{"formula": "Li3CuO3", "sg": "P42/mnm", "case": "biaxially strained by -1.5% in the (001) plane", "xc": "DFT-PBE", "lattice strain Δd/d0 of the (001) planes [%]": 1.411}
{"formula": "beta-HGaO2", "case": "biaxially strained by -1% in the (001) plane", "xc": "DFT (r2SCAN)", "lattice strain Δd/d0 of the (001) planes [%]": 0.639}
{"formula": "TiTaRu2", "sg": "P4/mmm", "case": "biaxially strained by -0.5% in the (001) plane", "xc": "DFT (r2SCAN)", "lattice strain Δd/d0 of the (001) planes [%]": 0.694}
{"formula": "ZrGeSi2O8", "sg": "I-4", "case": "biaxially strained by +0.75% in the (001) plane", "xc": "DFT-PBEsol", "lattice strain Δd/d0 of the (001) planes [%]": -0.931}
{"formula": "L10 FeNi", "sg": "P4/mmm", "case": "biaxially strained by +2% in the (001) plane", "xc": "DFT-PBEsol", "lattice strain Δd/d0 of the (001) planes [%]": -1.982}
{"formula": "Ni6GaAl", "sg": "P4/mmm", "case": "-3% biaxial strain in the (001) plane", "xc": "DFT-PBEsol", "lattice strain Δd/d0 of the (001) planes [%]": 3.740}
{"formula": "LaMnZn2", "sg": "P4/mmm", "case": "biaxially strained by -1.5% in the (001) plane", "xc": "DFT-PBEsol", "lattice strain Δd/d0 of the (001) planes [%]": 1.515}
{"formula": "rutile TiO2", "case": "biaxially strained by +0.75% in the (001) plane", "xc": "DFT-PBEsol", "lattice strain Δd/d0 of the (001) planes [%]": -0.469}
{"formula": "GePbCSn", "sg": "P-4m2", "case": "biaxially strained by -1.6% in the (001) plane", "xc": "DFT-PBE", "lattice strain Δd/d0 of the (001) planes [%]": 2.003}
{"formula": "Ni4MnCu3", "sg": "I4/mmm", "case": "biaxially strained by +1.5% in the (001) plane", "xc": "DFT-PBE", "lattice strain Δd/d0 of the (001) planes [%]": -2.195}
{"formula": "MnZnTe2", "sg": "P-4m2", "case": "biaxially strained by -0.75% in the (001) plane", "xc": "DFT-PBEsol", "lattice strain Δd/d0 of the (001) planes [%]": 0.923}
{"formula": "lithium formate monohydrate (LiCH3O3)", "case": "biaxially strained by -1% in the (001) plane", "xc": "PBE+D3(BJ)", "lattice strain Δd/d0 of the (001) planes [%]": 0.793}
{"formula": "MnCoNi6", "sg": "P4/mmm", "case": "biaxially strained by -1.6% in the (001) plane", "xc": "DFT-PBEsol", "lattice strain Δd/d0 of the (001) planes [%]": 1.732}
{"formula": "CuTlSe2", "sg": "I-42d", "case": "+0.75% biaxial strain in the (001) plane", "xc": "DFT-PBEsol", "lattice strain Δd/d0 of the (001) planes [%]": -1.021}
{"formula": "CaMnPb2", "sg": "I-4m2", "case": "biaxially strained by -1% in the (001) plane", "xc": "DFT-PBE", "lattice strain Δd/d0 of the (001) planes [%]": 1.337}
{"formula": "zinc-blende ZnSe", "sg": "F-43m", "case": "-1% biaxial strain in the (001) plane", "xc": "DFT-PBE", "remark": "doubtful", "lattice strain Δd/d0 of the (001) planes [%]": 1.130}
{"formula": "PbZnO2", "sg": "P4/nmm", "case": "biaxially strained by +3% in the (001) plane", "xc": "DFT-PBEsol", "lattice strain Δd/d0 of the (001) planes [%]": -3.083}
{"formula": "CdTeMoO6", "sg": "P-421m", "case": "-3% biaxial strain in the (001) plane", "xc": "rev-vdW-DF2", "lattice strain Δd/d0 of the (001) planes [%]": 2.300}
{"formula": "Ba3ZrTi2O9", "sg": "P4mm", "case": "-1.2% biaxial strain in the (001) plane", "xc": "DFT-PBEsol", "lattice strain Δd/d0 of the (001) planes [%]": 1.676}
{"formula": "beta-Mo2N", "case": "biaxially strained by +3% in the (001) plane", "xc": "DFT-PBEsol", "lattice strain Δd/d0 of the (001) planes [%]": -3.045}
{"formula": "TaAs", "sg": "I41md", "case": "biaxially strained by +1% in the (001) plane", "xc": "DFT-PBEsol", "lattice strain Δd/d0 of the (001) planes [%]": -1.034}
{"formula": "AgIn3", "sg": "I4/mmm", "case": "biaxially strained by +1% in the (001) plane", "xc": "DFT-PBEsol", "lattice strain Δd/d0 of the (001) planes [%]": -0.754}
{"formula": "KLaRuO4", "sg": "I4mm", "case": "biaxially strained by +1.5% in the (001) plane", "xc": "DFT-PBEsol", "lattice strain Δd/d0 of the (001) planes [%]": -0.825}
{"formula": "ZnBi2O6", "sg": "P42/mnm", "case": "biaxially strained by +2% in the (001) plane", "xc": "DFT-PBE", "lattice strain Δd/d0 of the (001) planes [%]": -1.444}
{"formula": "Li4NbO4", "sg": "I4/m", "case": "biaxially strained by +3% in the (001) plane", "xc": "DFT-PBEsol", "lattice strain Δd/d0 of the (001) planes [%]": -2.201}
{"formula": "ordered AgAl0.5In0.5Te2", "sg": "I-4", "case": "biaxially strained by +1.6% in the (001) plane", "xc": "DFT (r2SCAN)", "lattice strain Δd/d0 of the (001) planes [%]": -2.212}
{"formula": "Zr3HfO8", "sg": "P-4m2", "case": "+2% biaxial strain in the (001) plane", "xc": "DFT-PBEsol", "lattice strain Δd/d0 of the (001) planes [%]": -0.756}
{"formula": "stannite-type Cu2ZnSnSe4", "case": "biaxially strained by -1.6% in the (001) plane", "xc": "DFT-PBEsol", "lattice strain Δd/d0 of the (001) planes [%]": 2.043}
{"formula": "ordered In0.5Ga0.25Al0.25P", "sg": "P-4m2", "case": "biaxially strained by -1% in the (001) plane", "xc": "DFT (r2SCAN)", "lattice strain Δd/d0 of the (001) planes [%]": 1.018}
{"formula": "CuAu-ordered GaP0.5As0.5", "case": "biaxially strained by -0.5% in the (001) plane", "xc": "DFT-PBE", "lattice strain Δd/d0 of the (001) planes [%]": 0.419}
{"formula": "InScN2", "sg": "P-4m2", "case": "-0.5% biaxial strain in the (001) plane", "xc": "DFT-PBEsol", "lattice strain Δd/d0 of the (001) planes [%]": 0.726}
{"formula": "ordered Mg0.5Zn0.5Te", "sg": "P-4m2", "case": "biaxially strained by +2% in the (001) plane", "xc": "DFT-PBEsol", "lattice strain Δd/d0 of the (001) planes [%]": -2.440}